DFT results

Compound, Space group, System, Method, Remark, Result
CoO2Pd delafossite, -, "Mn substituting for Co (MnCo), 1/7 substitution", HSE06 hybrid DFT, -, electronic DOS in a window of about ±0.4 eV centered on the Fermi energy 0.167 states/eV per atom; spin polarisation of the electronic states near the Fermi level 43.46 %; cell spin magnetic moment 4.038 μB; highest spin magnetic moment among all atomic sites 3.031 μB
AgIn5, P4/mmm, "Cd substituting for In (CdIn) (site 3 of 3), 1/20 substitution", GGA-PBEsol, -, electronic DOS in a window of about ±0.4 eV centered on the Fermi energy 0.423 states/eV per atom
Nb2PdSeTe5, Cm, -, rVV10, -, electronic DOS in a window of about ±0.4 eV centered on the Fermi energy 0.337 states/eV per atom; mixing enthalpy with respect to C2/m PdNb2Se6 and C2/m PdNb2Te6 5.693 meV/atom
In2Pt5Rh, Pbam, -, rev-vdW-DF2, -, electronic DOS in a window of about ±0.4 eV centered on the Fermi energy 0.796 states/eV per atom
AsLa4S2Sn, P2/m, "Pb substituting for As (PbAs), 1/4 substitution", r2SCAN+SOC, -, electronic DOS in a window of about ±0.4 eV centered on the Fermi energy 0.344 states/eV per atom
ZrTiCu, P4/nmm, -, HISS, -, electronic DOS in a window of about ±0.4 eV centered on the Fermi energy 0.421 states/eV per atom
TiPt6Sn, P4/mmm, "Pb substituting for Sn, 1 in 4", r2SCAN meta-GGA, -, electronic DOS in a window of about ±0.4 eV centered on the Fermi energy 0.411 states/eV per atom
SrCaAg2, P4/mmm, "K substituting for Sr, 1 in 8", r2SCAN meta-GGA, -, electronic DOS in a window of about ±0.4 eV centered on the Fermi energy 0.648 states/eV per atom
Ru2CoCu, P-6m2, "neutral Cu-on-Co antisite, 36-atom cell", GGA-PBEsol, -, electronic DOS in a window of about ±0.4 eV centered on the Fermi energy 1.143 states/eV per atom; spin polarisation of the electronic states near the Fermi level 8.15 %; highest spin magnetic moment among all atomic sites 0.874 μB
Ca2GaPd3, R-3m, -, MVS, -, electronic DOS in a window of about ±0.4 eV centered on the Fermi energy 0.382 states/eV per atom
AgRh2Zn3, P4/mmm, "neutral antisite Ag on the Rh sublattice (AgRh), supercell of 24 atoms", HISS, -, electronic DOS in a window of about ±0.4 eV centered on the Fermi energy 0.182 states/eV per atom
HfTaC2, R-3m, "V substituting for Ta, 1 in 7", GGA-PBEsol, -, electronic DOS in a window of about ±0.4 eV centered on the Fermi energy 0.300 states/eV per atom
Fe14CoPt, Pm-3m, "neutral Fe vacancy (site 1 of 3), 32-atom cell", GGA-PBEsol, -, electronic DOS in a window of about ±0.4 eV centered on the Fermi energy 0.902 states/eV per atom; spin polarisation of the electronic states near the Fermi level 5.19 %; cell spin magnetic moment 70.46 μB; highest spin magnetic moment among all atomic sites 2.635 μB
In2Te, P-3m1, "Bi substituting for Te (BiTe), 1/9 substitution", MS-PBEl, doubtful, electronic DOS in a window of about ±0.4 eV centered on the Fermi energy 0.287 states/eV per atom
GaMn, R-3m, "Pb substituting for Ga (PbGa) (site 2 of 3), 1/13 substitution", HSE12s, -, electronic DOS in a window of about ±0.4 eV centered on the Fermi energy 0.415 states/eV per atom; spin polarisation of the electronic states near the Fermi level -25.85 %; highest spin magnetic moment among all atomic sites 4.103 μB
GeNbTi, I4/mmm, "Sn substituting for Nb (SnNb), 1/10 substitution", HSE06 hybrid DFT, -, electronic DOS in a window of about ±0.4 eV centered on the Fermi energy 0.398 states/eV per atom
HfFe4Al, F-43m, "Zr substituting for Hf, 1 in 4", HSE06 hybrid DFT, -, electronic DOS in a window of about ±0.4 eV centered on the Fermi energy 0.619 states/eV per atom; spin polarisation of the electronic states near the Fermi level -40.13 %; cell spin magnetic moment 37.5 μB; highest spin magnetic moment among all atomic sites 2.832 μB
Au8Sn, I4/mmm, -, SCAN, -, electronic DOS in a window of about ±0.4 eV centered on the Fermi energy 0.322 states/eV per atom
TaPt6Al, P4/mmm, "Si substituting for Al, 1 in 4", HSE06 hybrid DFT, -, electronic DOS in a window of about ±0.4 eV centered on the Fermi energy 0.204 states/eV per atom
Mo2Nb2P7Ta3, P3m1, "neutral Mo vacancy (VMo) (site 1 of 2), supercell of 42 atoms", vdW-DF3-opt1, -, electronic DOS in a window of about ±0.4 eV centered on the Fermi energy 0.374 states/eV per atom
Pt4ScSr2Zn3, P-4m2, -, HISS, -, electronic DOS in a window of about ±0.4 eV centered on the Fermi energy 0.329 states/eV per atom
shandite-type Pb2Pd3Se2, -, "Sn substituting for Pb (SnPb) (6-fold site), 1/8 substitution", r2SCAN meta-GGA, -, electronic DOS in a window of about ±0.4 eV centered on the Fermi energy 0.350 states/eV per atom
Pt3S2Se6Zr, P3m1, "neutral antisite S on the Se sublattice (SSe) (site 1 of 6), supercell of 36 atoms", GFN1-xTB (tight binding), -, electronic DOS in a window of about ±0.4 eV centered on the Fermi energy 0.468 states/eV per atom
AsNi2Y5, Fmmm, -, r2SCAN meta-GGA, -, electronic DOS in a window of about ±0.4 eV centered on the Fermi energy 0.815 states/eV per atom
Au5CuSn6, P-31m, -, HSE06 hybrid DFT, -, electronic DOS in a window of about ±0.4 eV centered on the Fermi energy 0.309 states/eV per atom
Mg2PdPt, Cmmm, "Au substituting for Pt (AuPt), doped with 12.5% gold", GGA-PBEsol, -, electronic DOS in a window of about ±0.4 eV centered on the Fermi energy 0.258 states/eV per atom
copper germanium telluride (Cu2GeTe3), Cm, "Pt substituting for Cu (PtCu), 1/10 substitution", SG4, -, electronic DOS in a window of about ±0.4 eV centered on the Fermi energy 0.291 states/eV per atom
ZrPd2Ag, P4/mmm, -, OFR2, -, electronic DOS in a window of about ±0.4 eV centered on the Fermi energy 0.423 states/eV per atom
FeMn2Ni6Pt3, P4/mmm, "Cu substituting for Ni (CuNi) (next to 4 Mn, 4 Ni and 4 Pt), 1/24 substitution", r2SCAN meta-GGA, -, electronic DOS in a window of about ±0.4 eV centered on the Fermi energy 0.538 states/eV per atom; spin polarisation of the electronic states near the Fermi level -35.26 %; cell spin magnetic moment 61.88 μB; highest spin magnetic moment among all atomic sites 3.749 μB
Ga5AlN2As4, Cm, -, r2SCAN meta-GGA, -, electronic DOS in a window of about ±0.4 eV centered on the Fermi energy 0.025 states/eV per atom
Ge3SiSn, P1, "neutral Ge vacancy (VGe) (next to 4 Sn), supercell of 30 atoms", HSE06 hybrid DFT, -, electronic DOS in a window of about ±0.4 eV centered on the Fermi energy 0.182 states/eV per atom
Ge8Ni7Pt, Cm, "Fe substituting for Ni (FeNi) (site 4 of 5), 1/14 substitution", HISS, -, electronic DOS in a window of about ±0.4 eV centered on the Fermi energy 0.193 states/eV per atom